{"formula": "Ti3Pt2NiSi3 (100) surface", "sg": "No. 44", "case": "d_slab = 8.1 Å", "xc": "HSE06 hybrid DFT", "remark": "doubtful: it includes the strain energy of another functional's geometry", "surface energy γ [J/m2]": 2.40}
{"formula": "YbAl2Ge2", "sg": "P-3m1", "case": "(0001) surface, 20.2 Å film", "xc": "WC", "theoretical band-gap energy [eV]": 0.00}
{"formula": "HfZrB4 (11-20) surface", "sg": "No. 191", "case": "d_slab = 7.9 Å", "xc": "optB88-vdW", "density of states within about 0.2 eV of the Fermi energy [states/eV per atom]": 0.450}
{"formula": "TaVSi", "sg": "No. 62", "case": "substitutional Ga impurity at the Si site (Ga_Si), 1 out of 8", "xc": "DFT (PBEsol)", "density of states within about 0.4 eV of the Fermi energy [states/eV per atom]": 0.425}
{"formula": "BaLaRu2Ge2", "sg": "P4mm", "case": "Ag substituting for Ru, 1 in 8", "xc": "r2SCAN+rVV10", "density of states within about 0.4 eV of the Fermi energy [states/eV per atom]": 0.645}
{"formula": "TaSSe", "case": "substitutional As impurity at the S site (As_S) in a sheet, 1 out of 12", "xc": "DFT (PBEsol)", "remark": "doubtful", "work function [eV]": 5.65}
{"formula": "Ba8Zn3HgO12", "sg": "No. 1", "xc": "DFT (PBEsol)", "cell volume per atom [A^3/atom]": 17.5}
{"formula": "BaIrNiZn (11-20) surface", "sg": "No. 160", "case": "d_slab = 8.5 Å", "xc": "HSE06 hybrid DFT", "density of states within about 0.2 eV of the Fermi energy [states/eV per atom]": 0.406}